An O atom (of a hydroxyl; neighbours Zn at 1.91 Å (which has 4 O), Ga at 2.13 Å (5 O), In at 2.31 Å (6 O); H at 0.979 Å; 0.98 Å from the defect) at interstitial H (charge +1; as a hydroxyl; nearest metals Zn at 2.2 Å, In at 2.5 Å, In at 2.6 Å, Ga at 2.6 Å and In at 2.7 Å) in am-InGaZnO4 was studied in r²SCAN (remark: not checked against measurements; a learned potential made the glass; without the cell's charged background, about 0.2 eV higher per unit of positive charge; with the core hole its sign may differ), where its ΔE_B(O 1s, initial state) with respect to the pristine-film O average equals 1.25 eV and its defect-induced initial-state shift in the O 1s binding energy of the same atom equals 1.98 eV.